GeSiSe3 in P-31m, 600 K by r²SCAN+rVV10 => frequency below which heat is carried (50%) 32 cm-1, frequency below which heat is carried (90%) 79 cm-1
YScO2S in P4mm, 300 K by r²SCAN => frequency below which heat is carried (50%) 77 cm-1, frequency below which heat is carried (90%) 260 cm-1
copper tantalum telluride in P-43m, 600 K by r²SCAN+rVV10 => frequency below which heat is carried (50%) 33 cm-1, frequency below which heat is carried (90%) 59 cm-1
Sc2SnTe4 in C2/m, 300 K by r²SCAN+rVV10 => frequency below which heat is carried (50%) 34 cm-1, frequency below which heat is carried (90%) 90 cm-1
hexagonal tungsten disilicide, 300 K by r²SCAN => frequency below which heat is carried (50%) 85 cm-1, frequency below which heat is carried (90%) 193 cm-1
La2SiO4Se in Pbcm, 300 K by r²SCAN => frequency below which heat is carried (50%) 53 cm-1, frequency below which heat is carried (90%) 299 cm-1
calcium dihydrogen diphosphate in C2/c, 600 K by r²SCAN => frequency below which heat is carried (50%) 55 cm-1, frequency below which heat is carried (90%) 220 cm-1
ullmannite-type IrSbS, 600 K by r²SCAN => frequency below which heat is carried (50%) 65 cm-1, frequency below which heat is carried (90%) 115 cm-1
Cu3Mg2SbO6 in R-3c, 600 K by r²SCAN => frequency below which heat is carried (50%) 89 cm-1, frequency below which heat is carried (90%) 265 cm-1
Ba2AgAlS4 in P21/c, at 300 K by r²SCAN+rVV10 => frequency below which heat is carried (50%) 31 cm-1, frequency below which heat is carried (90%) 165 cm-1
yttrium sesquichloride in C2/m, 600 K by r²SCAN+rVV10 => frequency below which heat is carried (50%) 57 cm-1, frequency below which heat is carried (90%) 125 cm-1
X2-scandium oxyorthosilicate, 600 K by r²SCAN => frequency below which heat is carried (50%) 77 cm-1, frequency below which heat is carried (90%) 366 cm-1
AuIrS2 in P63/mmc, 300 K by r²SCAN => frequency below which heat is carried (50%) 52 cm-1, frequency below which heat is carried (90%) 132 cm-1
lithium ytterbium tetraphosphate in C2/c, 300 K by r²SCAN => frequency below which heat is carried (50%) 52 cm-1, frequency below which heat is carried (90%) 330 cm-1
Ba2GeAs2 in P21/c, 300 K by r²SCAN+rVV10 => frequency below which heat is carried (50%) 33 cm-1, frequency below which heat is carried (90%) 80 cm-1
TiCu3 in Pmmn, 600 K by r²SCAN => frequency below which heat is carried (50%) 83 cm-1, frequency below which heat is carried (90%) 169 cm-1
K3SbO3 in P213, 300 K by r²SCAN => frequency below which heat is carried (50%) 31 cm-1, frequency below which heat is carried (90%) 100 cm-1
Mg2NbMoO6 in R3, 600 K by r²SCAN+U => frequency below which heat is carried (50%) 79 cm-1, frequency below which heat is carried (90%) 180 cm-1
Cs2Sb3O(PO4)3 in P-1, 300 K by r²SCAN => frequency below which heat is carried (50%) 26 cm-1, frequency below which heat is carried (90%) 228 cm-1
Ca2Bi in I4/mmm, 600 K by r²SCAN+rVV10 => frequency below which heat is carried (50%) 36 cm-1, frequency below which heat is carried (90%) 177 cm-1
Sr2YMn3O8 in P4/mmm, 300 K by r²SCAN+U => frequency below which heat is carried (50%) 91 cm-1, frequency below which heat is carried (90%) 416 cm-1
CsGd2Ag3Se5 in Cmcm, 300 K by r²SCAN+rVV10 => frequency below which heat is carried (50%) 27 cm-1, frequency below which heat is carried (90%) 64 cm-1
Y2CSe in R-3m, 600 K by r²SCAN => frequency below which heat is carried (50%) 96 cm-1, frequency below which heat is carried (90%) 174 cm-1
ordered InSb0.5P0.5 in I-42d, 300 K by r²SCAN+rVV10 => frequency below which heat is carried (50%) 30 cm-1, frequency below which heat is carried (90%) 80 cm-1
erbium disilicate in P21/c, 600 K by r²SCAN => frequency below which heat is carried (50%) 53 cm-1, frequency below which heat is carried (90%) 237 cm-1
orthorhombic antiperovskite Sr3SiO, 600 K by r²SCAN+rVV10 => frequency below which heat is carried (50%) 65 cm-1, frequency below which heat is carried (90%) 161 cm-1
CuMnTeO6 in P42nm, 300 K by r²SCAN+U => frequency below which heat is carried (50%) 96 cm-1, frequency below which heat is carried (90%) 224 cm-1
AgInSiSe4 in I-4, 600 K by r²SCAN+rVV10 => frequency below which heat is carried (50%) 25 cm-1, frequency below which heat is carried (90%) 52 cm-1
Li4Sr3Si2N6 in C2/m, 300 K by r²SCAN => frequency below which heat is carried (50%) 78 cm-1, frequency below which heat is carried (90%) 350 cm-1
dicobalt silicide in Pnma, 600 K by r²SCAN => frequency below which heat is carried (50%) 98 cm-1, frequency below which heat is carried (90%) 238 cm-1
strontium tantalum oxynitride in Cc, 300 K by r²SCAN => frequency below which heat is carried (50%) 99 cm-1, frequency below which heat is carried (90%) 377 cm-1
Mg14NiVO16 in P4/mmm, 300 K by r²SCAN+U => frequency below which heat is carried (50%) 93 cm-1, frequency below which heat is carried (90%) 321 cm-1